DFT results

amorphous HfO2 with 6.7×10¹⁴ OH/cm², reaction O-H* + BuCN → O-(BuCN·H)* (BuCN = pentanenitrile), lateral cell area: 1.19 nm² | rev-vdW-DF2//r2SCAN+rVV10 (remark: not checked against measurements; one patch of a glass that a learned potential made) | energy of the adsorbed products relative to the separated reactants: -1.00 eV
Langmuir–Hinshelwood step MoCl5* + AlH3* → AlH3Cl* + MoCl4* on Mo(110) | r2SCAN+rVV10//rev-vdW-DF2 (remark: this method puts whole depositions too far uphill; a bond is so stretched that an adsorbate may be little more than its pieces) | ΔE_rxn (species adsorbed separately): -0.83 eV
reaction Ru(cymene)* → Ru* + cymene* on Ru(10-11), cymene: p-cymene | optB88-vdW//rev-vdW-DF2 (remark: this method puts whole depositions too far uphill) | ΔE_rxn (species adsorbed separately): -0.16 eV
β-Si3N4(0001) surface terminated with 6.0 OH nm⁻² and 6.0 NH nm⁻², reaction O-H* + Hf(OiPr)4 → O-Hf(OiPr)3* + iPrOH (Hf(OiPr)4 = tetraisopropoxohafnium), lateral cell area: 1.50 nm² | HSE06-D3(BJ)//r2SCAN+rVV10 (remark: not checked against measurements; the slab has a lower form) | energy of the adsorbed products relative to the separated reactants: -1.69 eV | reaction energy to the fully separated products, referenced to the separated reactants: -0.87 eV | E_des of the gaseous product: 0.82 eV
reaction dmap* → CH3N(CH3)CH2C(CH3)O* + H* on Cu(111), dmap: 1-dimethylamino-2-propoxide | RPBE//rev-vdW-DF2 (remark: not checked against measurements) | ΔE_rxn (species adsorbed separately): 0.42 eV
reaction cyclo[CCCHCHCH]* → CCHCHCHC* on Al-terminated γ-TiAl(110) | r2SCAN+rVV10//rev-vdW-DF2 (remark: not checked against measurements; the slab's lower magnetic state isn't used) | ΔE_rxn (species adsorbed separately): -0.58 eV
*CH3CH2OH → *CH3CH2O + *H over Rh(111) | r2SCAN+rVV10//rev-vdW-DF2 (remark: not checked against measurements; the slab's lower magnetic state isn't used) | ΔE_rxn (species adsorbed separately): -0.34 eV
AlI3* + ScI3* -> AlI4* + ScI2* on Al/Sc-terminated Al3Sc (111) | optB88-vdW//rev-vdW-DF2 (remark: this method puts whole depositions too far uphill) | ΔE_rxn (species adsorbed separately): 1.63 eV
clean (100)-oriented TiN surface, reaction [C6H5S]* + Ru(tmm)(CO)3 → [C6H5S]Ru(tmm)(CO)2* + CO (Ru(tmm)(CO)3 = tricarbonyl(trimethylenemethane)ruthenium) at a full inhibitor layer of benzenethiol (bound by PhSH → C6H5S* + ½ H2; 2.8 per nm²), lateral cell area: 1.78 nm² | optB88-vdW//r2SCAN+rVV10 (remark: not checked against measurements; the separated products may be too high) | reaction energy to the fully separated products, referenced to the separated reactants: 0.61 eV
Cu2O(100) with 5.6 bridging OH per nm² (a model of copper's native oxide), reaction OH* + EtOH → OEt* + H2O (EtOH = ethanol), 1.43 nm² cell | r2SCAN+rVV10 (remark: not checked against measurements) | energy of the adsorbed products relative to the separated reactants: -0.70 eV | reaction energy to the fully separated products, referenced to the separated reactants: -0.18 eV | E_des of the gaseous product: 0.53 eV
surface decomposition of MoCl4* to MoCl3* + Cl* on the Si termination of Mo3Si(110) | optB88-vdW//rev-vdW-DF2 (remark: this method puts whole depositions too far uphill) | ΔE_rxn (species adsorbed separately): -0.40 eV
formation of HCl* and Al* from AlCl* and H* on Ir(111) | optB88-vdW//rev-vdW-DF2 (remark: this method puts whole depositions too far uphill) | ΔE_rxn (species adsorbed separately): 2.20 eV